Simulation summary

B₄Eu₃H₁₂O₃ (Cmc2₁); r²SCAN; E_form: -1.1 eV/atom
Li₂CuNiO₄ (lithium copper nickel oxide) (C2/c); r2SCAN+U; E_form: -1.4 eV/atom
Y-Sc compound Y₃Sc₂ (C2/c); r²SCAN; E_form: 0.0 eV/atom
Y-Co-Al compound YCo₂Al₁₀ (Cmcm); r²SCAN; E_form: -0.4 eV/atom
VRh4Ir (Cmmm); r²SCAN; E_form: -0.3 eV/atom
Ba-Pt-Sn compound Ba₃Pt₄Sn₄ (I4̄3m); r²SCAN; E_form: -0.8 eV/atom
V4O5F7 (P1); r2SCAN+U; E_form: -2.7 eV/atom
KLiO₇P₂Zn (Pmc2₁); r²SCAN; E_form: -2.4 eV/atom
ScVSn (P4/nmm); r²SCAN; E_form: -0.4 eV/atom
Ru2ZrSn (P4/mmm); r²SCAN; E_form: -0.6 eV/atom
Ti-Ni-Cu compound TiNiCu (I4mm); r²SCAN; E_form: -0.3 eV/atom
Rb₂KInSb₂ (rubidium potassium indium antimonide) (Ibam); r2SCAN+rVV10; E_form: -0.6 eV/atom